Computed values

## CsP4H7 (P1)
r²SCAN results
electric field gradient (EFG) Vzz at cesium nuclei: 6.38 ×10²¹ V/m²
η of the EFG at Cs: 0.99
abs(CQ) for Cs: 0.529 MHz
Cs NQR frequency ν_NQR (highest line): 0.101 MHz